First-principles data

compound & symmetry & system & method & remark & result \\
\hline
cubic LaAlF$_6$ & Fm$\bar{3}$m & - & PBEsol & doubtful & hole effective mass (harmonic mean over directions) 5.621 m_0 \\
KBi2NbO6 & R3 & - & TASK & doubtful & hole effective mass (harmonic mean over directions) 2.360 m_0 \\
orthorhombic SnSi$_3$O$_8$ & Immm & -2.25% uniaxial strain along [100], other dimensions held & PBEsol & - & hole effective mass (harmonic mean over directions) 1.329 m_0; E$_{strain}$ 9.611 meV/atom; uniaxial stress (+ tensile, − compressive) -15.08 GPa \\
cubic CsRbNaYCl$_6$ & F$\bar{4}$3m & - & r2SCAN & doubtful & hole effective mass (harmonic mean over directions) 1.796 m_0 \\
monoclinic AcLaTl$_2$Te$_3$Se & Cm & Cm order with 50% unlike pairs & r2SCAN & - & hole effective mass (harmonic mean over directions) 0.304 m_0; energy relative to the ordered Pm structure 4.582 meV/atom \\
wolframite InTaO4 & P2/c & -3% uniaxial strain along [100], other dimensions held & PBEsol & doubtful & hole effective mass (harmonic mean over directions) 2.033 m_0 \\
rhombohedral NiHgF$_6$ & R$\bar{3}$ & - & r2SCAN & doubtful & hole effective mass (harmonic mean over directions) 3.713 m_0 \\
Ac2SiI2 & P-3m1 & - & LDA & doubtful: the gap is so narrow that the bands may be inverted & hole effective mass (harmonic mean over directions) 0.357 m_0 \\
triclinic C$_6$H$_{10}$BrNPbS$_2$ & P$\bar{1}$ & - & LDA & - & hole effective mass (harmonic mean over directions) 2.696 m_0 \\
NaBiS2 & R3m & - & PBEsol & - & hole effective mass (harmonic mean over directions) 0.880 m_0; Hill-averaged shear modulus G$_H$ 18.31 GPa; polycrystalline Young's modulus (Hill) 48.13 GPa; elastic stiffness constant C$_{11}$ 84.19 GPa; elastic stiffness constant C$_{12}$ 28.63 GPa \\
higher manganese silicide Mn$_4$Si$_7$ & - & +1.6% uniaxial strain along [001], other dimensions held & r2SCAN & doubtful & hole effective mass (harmonic mean over directions) 2.044 m_0 \\
orthorhombic Cs$_4$Au$_2$AsP & Amm2 & -2.4% uniaxial strain along [100] & LDA & - & hole effective mass (harmonic mean over directions) 0.751 m_0 \\
monoclinic C$_3$H$_3$BrN$_2$O$_3$ & P2$_1$/m & +1% biaxial strain in the (001) plane & r²SCAN+rVV10 & doubtful & hole effective mass (harmonic mean over directions) 2.735 m_0 \\
C8H10Se4 & P21 & - & r²SCAN-L & - & hole effective mass (harmonic mean over directions) 1.881 m_0 \\
post-aragonite calcium carbonate & Pmmn & at 8 GPa & PBEsol & - & hole effective mass (harmonic mean over directions) 1.287 m_0 \\
cubic TiRuAl$_2$ & F$\bar{4}$3m & +2.25% biaxial strain in the (111) plane & LDA & doubtful: the gap is so narrow that the bands may be inverted & hole effective mass (harmonic mean over directions) 0.676 m_0 \\
monoclinic Hf$_2$ZrTiO$_8$ & C2/m & +1.5% biaxial strain in the (001) plane & GAM & - & hole effective mass (harmonic mean over directions) 2.314 m_0 \\
cubic NbCoSi & F$\bar{4}$3m & - & PBEsol & - & hole effective mass (harmonic mean over directions) 0.545 m_0; Hill-averaged shear modulus G$_H$ 114.1 GPa; polycrystalline Young's modulus (Hill) 289.9 GPa; elastic stiffness constant C$_{11}$ 363.3 GPa; elastic stiffness constant C$_{12}$ 133.2 GPa \\
KInP2S7 & C2 & at 0.5 GPa & HSE06 & doubtful & hole effective mass (harmonic mean over directions) 1.283 m_0 \\
monoclinic C$_8$H$_{18}$N$_4$O$_6$ & P2$_1$/c & at 0.5 GPa & HSE06+D3(BJ) & doubtful & hole effective mass (harmonic mean over directions) 4.577 m_0 \\
triclinic YBrClI & P$\bar{1}$ & - & r2SCAN & doubtful & hole effective mass (harmonic mean over directions) 0.872 m_0 \\
hexagonal Te$_2$Se & P6$_3$mc & +3% uniaxial strain along [0001] & LDA & doubtful & hole effective mass (harmonic mean over directions) 0.365 m_0 \\
tetragonal NaLiWO$_4$ & I$\bar{4}$ & - & r2SCAN & doubtful & hole effective mass (harmonic mean over directions) 6.377 m_0 \\
tetragonal Zr$_2$Pt$_2$GaBi & I$\bar{4}$2d & +2% biaxial strain in the (110) plane & r2SCAN & - & hole effective mass (harmonic mean over directions) 0.393 m_0; E$_{strain}$ 11.58 meV/atom; avg. in-plane stress (+ = tension) 4.193 GPa \\